Computed values

gas-phase reaction Ru(Me-amd)3 + H2O → Ru(OH)(Me-amd)2 + HMe-amd, Me-amd: N,N'-dimethylacetamidinato
functional: ωB97M-V//PBE0-D3(BJ)
remark: not checked against measurements
reaction enthalpy at 298 K: 98.3 kJ/mol
ΔG$_{r}$ at 298 K and 1 bar: 84 kJ/mol
ΔG$_{r}$ at 500 K and 1 bar: 71 kJ/mol
ΔG$_{r}$ at 700 K and 1 bar: 57 kJ/mol

gas-phase abstraction reaction of WOF$_{4}$ with CH$_{3}$ to give WOF$_{3}$ and CH$_{3}$F
functional: PW6B95-D3(BJ)//ωB97X-D3(BJ)
remark: the same calculation in ωB97M-V missed its lab check on transition metals' reaction enthalpies; strong spin-orbit coupling is left out
enthalpy of reaction at 298 K: 66.3 kJ/mol

homogeneous gas reaction MoO$_{2}$F$_{2}$ + CH$_{3}$OH → MoO(CH$_{3}$O)(OH)F$_{2}$ (addition route)
functional: ωB97M-V//ωB97X-D3(BJ)
remark: not checked against measurements
enthalpy of reaction at 298 K: -45.4 kJ/mol
ΔG$_{rxn}$ (100 °C, 1 bar): 12.9 kJ/mol
ΔG$_{rxn}$ (200 °C, 1 bar): 28.9 kJ/mol
ΔG$_{rxn}$ (300 °C, 1 bar): 44.7 kJ/mol
ΔG$_{rxn}$ (400 °C, 1 bar): 60.4 kJ/mol

gas-phase reaction GeMe4 + H2O → GeMe3(OH) + CH4
functional: ωB97M-V//PBE0-D3(BJ)
remark: not checked against measurements
reaction enthalpy at 298 K: -53.0 kJ/mol
ΔG$_{r}$ at 298 K and 1 bar: -57 kJ/mol
ΔG$_{r}$ at 500 K and 1 bar: -59 kJ/mol
ΔG$_{r}$ at 700 K and 1 bar: -61 kJ/mol

gas-phase reaction HfCpCl3 + Si(CH3)(OSiH3)3 → Hf(CH3)CpCl2 + SiCl(OSiH3)3, second reactant: a molecular model of a methyl; surface modeled: a low-k organosilicate
functional: CCSD(T)//ωB97X-D3(BJ)
remark: not checked against measurements
enthalpy of reaction at 298 K: 99.5 kJ/mol

the gas-phase reaction Se(SiMe3)2 + HF → Se(SiMe3)F + SiHMe3
functional: CCSD(T)//PBE0-D3(BJ)
remark: not checked against measurements
reaction enthalpy at 298 K: 206.0 kJ/mol

the gas-phase reaction Si(CH3)3(OC(CH3)(CHC(CH3)(O))) → Si(CH2)(CH3)(OC(CH3)(CHC(CH3)(O))) + CH4
functional: PBE0-D3(BJ)
remark: not checked against measurements
reaction enthalpy at 298 K: 132.2 kJ/mol
reaction entropy ΔS at T = 298 K and p = 1 bar: 126 J/(mol K)

gas-phase ligand exchange between Si(CH$_{3}$)$_{4}$ and BH$_{3}$ to form SiH(CH$_{3}$)$_{3}$ and BH$_{2}$CH$_{3}$
functional: r2SCAN-D4//ωB97X-D3(BJ)
remark: not checked against measurements
enthalpy of reaction at 298 K: -12.6 kJ/mol